Calculated properties

gas-phase metathesis of Co(CH2CHCH2)(CO)3 with SiH3N(CH3)2 to form Co(N(CH3)2)(CO)3 and SiH3CH2CHCH2 / transition-state theory with Eckart tunneling on ωB97M-V//ωB97X-D3(BJ) (remark: not checked against measurements; needs a change of spin, so may be far slower) / log10 of the rate constant in cm³ molecule⁻¹ s⁻¹ (100 °C, triplet path, high-pressure limit): -37.6 / log10 of the rate constant in cm³ molecule⁻¹ s⁻¹ (200 °C, triplet path, high-pressure limit): -32.7 / log10 of the rate constant in cm³ molecule⁻¹ s⁻¹ (300 °C, triplet path, high-pressure limit): -29.5 / log10 of the rate constant in cm³ molecule⁻¹ s⁻¹ (400 °C, triplet path, high-pressure limit): -27.2